According to EAM (force field), Mg2Cu (P6222) (-2% uniaxial strain along [1-100]) (remark: doubtful: it relaxed to a cell whose proportions differ from the given one's by over 8%) has an elastic strain energy of 1.026 meV/atom and an axial stress under uniaxial loading (tensile positive) of -0.851 GPa.